DFT results

According to PET-MAD-S 1.6+D3(BJ) (machine-learned potential), Cd2Pb2S5Sn [Cm] (remark: doubtful: the cell and its end members may not have kept one structure) has an E_mix (ref. Pb3Cd2S5 and Sn3Cd2S5, both C2/m) of -0.234 meV per atom.